Calculations on a surface Ru atom (bonded to 2 H and 9 Ru; 0.1 Å below the adsorbate-free surface's top heavy atom) beside reacted NH (turned into NH2 (with H from the slab, on Ru)) on Ru(0001) with one fcc-bound H atom per top-layer Ru atom (coverage 0.99 per nm²) with RPBE ΔSCF on r2SCAN+rVV10 geometries (remark: other products may be lower) yield a core-level Ru 3d5/2 binding energy (from the Fermi level, calibrated to one measured line) of 279.73 eV and a core-level Ru 3d5/2 binding-energy shift (relative to the substrate's own line) of -0.27 eV.